First-principles data

Calculations on LaRuGe in P4/nmm (r2SCAN structure) with LAK yield a mean Fermi velocity vF of 3.38 ×10⁵ m/s.
Calculations on a short-circuited metal-ferroelectric-metal capacitor of P4mm BaTiO3(001) with SrO-terminated SrRuO3(001) as the metal (17 cation planes thick, ending in TiO2, cubic perovskite SrRuO3 strained to fit the film, abrupt single-domain model, with Zr in place of all the outermost cations at its top interface, polarized toward the top interface, planes counted from the interface that the polarization points away from) with r²SCAN+rVV10 (remark: not checked against measurements) yield a Bader charge averaged over the cations in cation plane 7 of 2.30 e, a Bader charge averaged over the cations in cation plane 8 of 1.56 e, a Bader charge averaged over the cations in cation plane 9 of 2.30 e, a Bader charge averaged over the cations in cation plane 10 of 1.56 e, a Bader charge averaged over the cations in cation plane 11 of 2.30 e and a Bader charge averaged over the cations in cation plane 12 of 1.56 e.
With transition-state theory on optB88-vdW//r²SCAN+rVV10, we obtain for the reaction Mo(NtBu)2(NMe2)2 → Mo(NtBu)(NMe2)2* + NtBu* (Mo(NtBu)2(NMe2)2 = bis(tert-butylimido)bis(dimethylamido)molybdenum) at a full inhibitor layer of trimethoxy(propyl)silane (bound by Si(nPr)(OMe)3 → SiC5H13O2* + CH2O* + ½ H2; 2.0 per nm²), less one molecule per cell, on bare Mo(110) (1.54 nm² cell, gas at 10 Pa) (remark: not checked against measurements; a structure isn't fully relaxed; from a constrained structure, not a true saddle; the inhibitors move aside, over an unknown barrier; the top may be a constrained point on the way into the layer; with estimated vibrations) a log10 k_fwd (k_fwd in s⁻¹, adsorbed reactant) at 250 °C of -33.1.
Calculations on Cu at an interstitial site (Cu_i) in As1 Ge1 Se1 in Pnna, no. 52 (under the most favourable growth conditions for the dopant, Δμ_Cu = -0.12 eV relative to the elemental phase) with r²SCAN+rVV10 with HSE06 band edges (remark: not converged with the cell's size; a lower state may be missing; not checked against measurements) yield a defect formation energy ΔHD,q (q = -1, EF = EV) of 3.22 eV.
With CCSD(T)//ωB97X-D3(BJ), we obtain for the process e⁻ + Ga(SiH3)2 → Ga(SiH3)⁻ + SiH3 (DEA, gas phase) (remark: not checked against measurements) an Eth (thermochemical, 0 K) of 0.79 eV.
With r²SCAN-D4//ωB97X-D3(BJ), we obtain for the gas-phase dissociative electron attachment e⁻ + FeCl2(CO)2 → FeCl(CO)2 + Cl⁻ (remark: not checked against measurements; a ground state's spin is unsure) an Eth (thermochemical, 0 K) of -0.47 eV.
Calculations on CCN(ads) → C2(ads) + N(ads) on Si-terminated IrSi(011) (axes b < a < c) with harmonic transition-state theory on rev-vdW-DF2 (remark: this method missed its lab check on barriers; a much lower path may exist) yield a log₁₀ of the forward rate constant kf (s⁻¹) at 200 °C of -16.6, a log₁₀ of the forward rate constant kf (s⁻¹) at 300 °C of -11.4, a log₁₀ of the forward rate constant kf (s⁻¹) at 400 °C of -7.8 and a log10 of the site-normalized backward rate constant in s⁻¹ at unit coverages, 300 °C of 0.6.
With optB88-vdW//r²SCAN+rVV10, we obtain for the reaction [C8H17O3P]H* + RuO4 → [C8H17O3P]ORuO2(OH)* at a full inhibitor layer of octylphosphonic acid (bound by OctPO3H2 + NH2* → PC8H18O3* + NH3; 4.3 per nm²), less one molecule per cell, on NH2/NH-terminated amorphous Si3N4 (4.3 NH2/nm², 4.3 NH/nm²) (slab cell with a surface area of 1.16 nm²) (remark: not checked against measurements; its edge-sharing tetrahedra may be unusually reactive; one patch of a glass that a learned potential made; the reference layer relaxed to a lower form; the slab has a lower form) a reaction energy from the separated reactants to the adsorbed products of -1.04 eV.
Calculations on the 9 O atoms (those within 4 Å of the defect) at an O vacancy (charge +2; the missing O was bonded to 3 In and 1 Ga; nearest metals In at 2.2 Å, Ga at 2.2 Å, In at 2.4 Å, In at 2.7 Å and Zn at 3.0 Å) in amorphous phase of In-Ga-Zn-O with 4:1:1 cation stoichiometry with r2SCAN (remark: not checked against measurements; a learned potential made the glass; includes a lasting rearrangement of the glass; without the cell's charged background, about 0.2 eV higher per unit of positive charge) yield an average defect-induced change in the initial-state O 1s binding energy of the same atoms of 0.33 eV.
With r2SCAN, we obtain for interstitial W in wurtzite GaN in P63mc (charge +4, atom: Ga with 4 N at 1.84 to 2.14 Å, 1 W at 2.42 Å and 3 Ga at 2.59 to 2.70 Å, 2.4 Å from the defect) a Ga Bader charge q (ground state) of 1.47 e and a Ga Bader charge variation ΔQ with respect to the perfect lattice of -0.14 e.
With PBE0-D3(BJ)//ωB97X-D3(BJ), we obtain for the gas-phase dissociative ionization e⁻ + c-C3F6 → C3F5⁺ (SMILES F[C]1C(F)(F)C1(F)F) (rearranged) + F + 2 e⁻ (parent molecule: hexafluorocyclopropane) an Eth (thermochemical, 0 K) of 11.44 eV.
Calculations on the reaction Mo(C6H6)2 → Mo(C6H6)* + C6H6 on Cu2O(100) model of the Cu native oxide, with 5.6 bridging OH sites per nm² (surface cell area 1.43 nm², p = 10 Pa) with transition-state theory on rev-vdW-DF2//r²SCAN+rVV10 (remark: this method missed its lab check on sticking probabilities; a higher saddle may lie on the way; a lower path may exist; a structure isn't fully relaxed; an unconfirmed saddle; its electronic state is in doubt; with estimated vibrations) yield a lg of the reactive collision probability at the surface at 250 °C of -12.3.
Calculations on Nb3Te in Pm-3n (r2SCAN structure) with PBEsol yield a mean Fermi velocity vF of 5.21 ×10⁵ m/s.
Calculations on the transfer of one hydrogen atom from adsorbed CH3CC to the Mo/N-terminated β-Mo2N(001) surface to leave adsorbed CH2CC with harmonic transition-state theory on r²SCAN+rVV10//rev-vdW-DF2 (remark: the same calculation in rev-vdW-DF2 missed its lab check on barriers) yield a log₁₀ of the forward rate constant kf (s⁻¹) at 200 °C of 9.7, a log₁₀ of the forward rate constant kf (s⁻¹) at 300 °C of 10.1 and a log₁₀ of the forward rate constant kf (s⁻¹) at 400 °C of 10.4.
Calculations on the gas-phase reaction AlCl2(OCH2CF3) → AlCl2 + OCH2CF3 with a collision-limit estimate on PBE0-D3(BJ) (remark: not checked against measurements) yield a log10 k∞ (s⁻¹), upper bound, 200 °C of -30.7, a log10 k∞ (s⁻¹), upper bound, 300 °C of -21.9 and a log10 k∞ (s⁻¹), upper bound, 400 °C of -15.7.
With HSE06 on r²SCAN geometries, we obtain for a Ga atom (neighbours O at 1.79, 1.84 and 1.85 Å; H at 1.63 Å; nearest metal In at 3.11 Å; 1.63 Å from the defect) at an O vacancy holding one H (charge +1; as H on metal; the missing O was bonded to 2 In and 1 Ga; nearest metals Ga at 2.0 Å, In at 2.4 Å, In at 2.7 Å, In at 3.1 Å and In at 3.3 Å) in amorphous phase of In-Ga-Zn-O with 10:1:1 cation stoichiometry (remark: such values missed their lab check; a learned potential made the glass; the sign means little, as η is near 1) a C_Q(⁷¹Ga) of 8.9 MHz and an EFG asymmetry parameter η of 0.94.